First-principles data

formula; system; method; remark; result
dissociation of adsorbed SiF₃I into SiF₂I* and F* on Si-terminated t-MoSi₂(112) (tetragonal); -; rev-vdW-DF2; "this method missed its lab check; only an estimate, as no saddle converged"; "intrinsic activation energy of the surface step, from the adsorbed reactant 0.71 eV; transition-state energy relative to the gas-phase reactant 0.33 eV"
Al(Me-amd)(CH₃)* → Al(Me-amd)* + CH₃* on the Al/Rh-terminated RhAl(110) surface; Me-amd: N,N'-dimethylacetamidinate; RPBE//rev-vdW-DF2; -; intrinsic activation energy of the surface step, from the adsorbed reactant 0.51 eV
the reaction Ta(CH3O)(NH3)* → Ta(NH3)* + CH3O* on N-terminated ε-TaN(10-11); -; r2SCAN+rVV10//rev-vdW-DF2; the same calculation in rev-vdW-DF2 missed its lab check; intrinsic activation energy of the surface step, from the adsorbed reactant 1.07 eV
elementary step *BO → *B + *O on Mo(111); -; r2SCAN+rVV10//rev-vdW-DF2; the same calculation in rev-vdW-DF2 missed its lab check; intrinsic activation energy of the surface step, from the adsorbed reactant 0.93 eV
reaction MoCpN* → Mo(Cp)* + N* on Mo/N-terminated β-Mo2N(001); -; r2SCAN+rVV10//rev-vdW-DF2; the same calculation in rev-vdW-DF2 missed its lab check; intrinsic activation energy of the surface step, from the adsorbed reactant 0.56 eV
reaction Ru(chd)(CO)3* → Ru(cyclo[CH2CHCHCHCHCH])(CO)3* + H* on Ru(0001) precovered with 3.8 NH per nm²; 1.59 nm² cell, chd: 1,3-cyclohexadiene; RPBE//rev-vdW-DF2; -; "intrinsic activation energy of the surface step, from the adsorbed reactant 1.01 eV; transition-state energy relative to the gas-phase reactant 0.46 eV; change in apparent activation energy relative to the clean surface, both measured from the gas phase 0.74 eV"
CH₃CH₂CH₂CH₂* → CH₃CH₂CH₂CH* + H* on W(110); -; rev-vdW-DF2; this method missed its lab check; intrinsic activation energy of the surface step, from the adsorbed reactant 0.44 eV
reaction HBr* → Br* + H* on Si-terminated TiSi(210) (axes b < c < a); -; RPBE//rev-vdW-DF2; the saddle is mainly another motion than the bond's breaking; "intrinsic activation energy of the surface step, from the adsorbed reactant 0.04 eV; transition-state energy relative to the gas-phase reactant -0.06 eV"
bond scission in adsorbed SiCl₂ yielding SiCl* + Cl* on the Ni/Si termination of NiSi(010) (Miller indices for b < a < c); -; optB88-vdW//rev-vdW-DF2; "the same calculation in rev-vdW-DF2 missed its lab check; the surface itself rearranges"; "intrinsic activation energy of the surface step, from the adsorbed reactant 0.41 eV; transition-state energy relative to the gas-phase reactant -2.20 eV"
decomposition of chemisorbed or physisorbed AlI₂ to surface-bound AlI and I on Al/Co-terminated CoAl(110); -; r2SCAN+rVV10//rev-vdW-DF2; "the same calculation in rev-vdW-DF2 missed its lab check; a bond is so stretched that an adsorbate may be little more than its pieces; the slab's lower magnetic state isn't used"; intrinsic activation energy of the surface step, from the adsorbed reactant 0.20 eV
CH₃CH* → CH₂CH* + H* on Ir(111); -; rev-vdW-DF2; this method missed its lab check; intrinsic activation energy of the surface step, from the adsorbed reactant 0.33 eV
dissociation of adsorbed SiHCH₃ into adsorbed CH₃ and SiH on the Si-terminated TaSi₂(101̄2) surface; -; RPBE//rev-vdW-DF2; the surface itself rearranges; intrinsic activation energy of the surface step, from the adsorbed reactant 1.26 eV